Calculated properties

| Compound | Symmetry | System | expt. | Theory | Result |
|---|---|---|---|---|---|
| CrV2CN2 | #156 | - | - | r2SCAN | formation energy -0.8 eV/atom |
| MgCoNi | #74 | (101) surface | - | r2SCAN | work function 3.4 eV |
| La4AsO2 | #63 | - | - | r2SCAN+rVV10 | density 7.07 g/cm³; energy above competing phases 89 meV/atom; cohesive energy 5.89 eV/atom; states at Fermi level 0.44 per eV per atom |
| TiWSn2 | C2/m | - | - | r2SCAN | density 9.22 g/cm³; energy above competing phases 51 meV/atom; cohesive energy 4.93 eV/atom; states at Fermi level 0.41 per eV per atom |
| Na3(ClO4)(O2) | P-42m | - | - | derived from G0W0@HSE06 | widening of HSE06's gap by G0W0 2.12 eV |
| GeO2 | Fd-3m | - | GeO2 (phase not stated): formation enthalpy -580 kJ/mol (298 K) | r2SCAN | formation energy -1.6 eV/atom |
| Sc4Mg3Ag3 | #123 | - | - | r2SCAN | density 4.58 g/cm³; energy above competing phases 19 meV/atom; cohesive energy 3.14 eV/atom; states at Fermi level 0.75 per eV per atom |
| MnTiN | P4/mmm | - | - | PBEsol | formation energy -1.2 eV/atom |
| Li6Mg6GaAlP8 | #216 | - | - | r2SCANh | calculated band gap 2.5 eV |
| ordered Zr0.5Ti0.5S3 | #6 | - | - | r2SCAN+rVV10 | net magnetic moment 0.0 μB/atom |
| FePt2Cu | #139 | - | - | r2SCAN | formation energy -0.3 eV/atom |
| VCuSi2 | I-4m2 | - | - | r2SCAN | density 5.79 g/cm³; energy above competing phases 158 meV/atom; cohesive energy 4.67 eV/atom; states at Fermi level 0.29 per eV per atom |
| PtTi2Te4 | #11 | - | - | r2SCAN+rVV10 | formation energy -0.7 eV/atom |
| TiGe | Cmcm | no spin | - | r2SCAN | volume 16 Å³/atom |
| Mn3PdF8 | P2 | - | - | r2SCAN+U | volume 13 Å³/atom |
| Zn3GaN3 | P21/c | - | - | r2SCAN | formation energy -0.2 eV/atom |
| CrSnF7 | #15 | - | - | r2SCAN+U+rVV10 | largest atomic moment 2.40 μB; magnetisation 0.00 T; lead of parallel spins over the best other order -14 meV per magnetic atom |
| TiSi3 | #14 | - | - | r2SCAN | volume 16 Å³/atom |
| HfSb | #198 | - | - | PBEsol | bulk modulus 121 GPa |
| MnSi2 | #123 | - | - | r2SCAN | net magnetic moment 0.0 μB/atom |
| PdSiTeO6 | #149 | - | - | r2SCAN | shear modulus 83 GPa; Young's modulus 213 GPa |
| Li2CaNiS3 | #160 | - | - | r2SCAN | formation energy -1.4 eV/atom |
| Ag2BiIO6 | #146 | - | - | AFQMC on cohesion (against r2SCAN+rVV10) | correction by AFQMC to the cohesive energy -0.19 eV per atom |
| FeGa2S5 | #31 | - | - | HSE06+D3 | net magnetic moment 0.5 μB/atom |